(100) face of bare copper, ordered monolayer of the carboxylic acid C5H10O2 (R-COOH → RCOO* + ½ H2, R = butyl) / BEEF-vdW on rev-vdW-DF2 geometries (remark: not checked against measurements; a small difference, which magnifies errors) / energy change per molecule added on taking the packing density from 3.94 to 4.51 per nm² (negative if energy is released): -1.5 eV / energy change per molecule added on taking the packing density from 4.51 to 5.26 per nm² (negative if energy is released): -0.6 eV
bare ruthenium(0001), inhibitor layer of HCOOH (bound by HCOOH → CHO2* + ½ H2), slab cell with a surface area of 1.57 nm² / optB88-vdW//r2SCAN+rVV10 (remark: r2SCAN+rVV10 missed its lab check on layers' densities and losses) / reaction energy per molecule for raising the grafting density from 5.1 to 6.3 nm⁻²: -1.49 eV / reaction energy per molecule for raising the grafting density from 6.3 to 7 nm⁻²: -1.46 eV / reaction energy per molecule for raising the grafting density from 7 to 7.6 nm⁻²: -1.12 eV / reaction energy per molecule for raising the grafting density from 7.6 to 8.3 nm⁻²: -0.09 eV
amorphous HfO2 with 6.7 OH per nm², inhibitor layer of diethyl sulfide (bound by Et2S → Et2S*), 1.19 nm² cell / r2SCAN+rVV10 (remark: this method missed its lab check on layers' densities and losses; one patch of a glass that a learned potential made; this layer may not form) / reaction energy per molecule for raising the grafting density from 0 to 0.8 nm⁻²: -1.21 eV / reaction energy per molecule for raising the grafting density from 0.8 to 1.7 nm⁻²: -0.69 eV / reaction energy per molecule for raising the grafting density from 1.7 to 2.5 nm⁻²: -0.81 eV
amorphous SiO2 with 4.1 OH per nm², inhibitor layer of acetic acid (bound by AcOH + OH* → C2H3O2* + H2O), 1.45 nm² cell / rev-vdW-DF2//r2SCAN+rVV10 (remark: r2SCAN+rVV10 missed its lab check on layers' densities and losses; one patch of a glass that a learned potential made; the slab has a lower form) / reaction energy per molecule for raising the grafting density from 0 to 0.7 nm⁻²: -0.14 eV / reaction energy per molecule for raising the grafting density from 0.7 to 1.4 nm⁻²: 0.25 eV / reaction energy per molecule for raising the grafting density from 1.4 to 2.1 nm⁻²: 0.05 eV / reaction energy per molecule for raising the grafting density from 2.1 to 2.8 nm⁻²: 0.24 eV / reaction energy per molecule for raising the grafting density from 2.8 to 3.4 nm⁻²: 0.18 eV / reaction energy per molecule for raising the grafting density from 3.4 to 4.1 nm⁻²: 0.62 eV
non-crystalline Al$_2$O$_3$ with 7.2 surface OH groups per square nanometer, inhibitor layer of CF3C2H4SH (bound by CF3C2H4SH + OH* → C3H4SF3* + H2O), slab cell with a surface area of 1.11 nm² / optB88-vdW//r2SCAN+rVV10 (remark: r2SCAN+rVV10 missed its lab check on layers' densities and losses; one patch of a glass that a learned potential made; the full layer is unfavourable at 200 °C and 100 Pa; the slab has a lower form) / reaction energy per molecule for raising the grafting density from 1.8 to 2.7 nm⁻²: 0.16 eV / reaction energy per molecule for raising the grafting density from 2.7 to 3.6 nm⁻²: 0.33 eV
TiN (100), bare, inhibitor layer of HCOOH (bound by HCOOH → CHO2* + ½ H2), slab cell with a surface area of 1.78 nm² / r2SCAN+rVV10 (remark: this method missed its lab check on layers' densities and losses; its electronic state is in doubt) / reaction energy per molecule for raising the grafting density from 0 to 0.6 nm⁻²: -2.55 eV / reaction energy per molecule for raising the grafting density from 0.6 to 1.1 nm⁻²: -2.54 eV / reaction energy per molecule for raising the grafting density from 1.1 to 1.7 nm⁻²: -2.54 eV / reaction energy per molecule for raising the grafting density from 1.7 to 2.2 nm⁻²: -2.50 eV / reaction energy per molecule for raising the grafting density from 2.2 to 3.4 nm⁻²: -2.50 eV / reaction energy per molecule for raising the grafting density from 3.4 to 3.9 nm⁻²: -2.46 eV